We ran r²SCAN on NaCuMn2O6 (P63/mcm) and found that its magnetic moment is 0.00 μB/atom.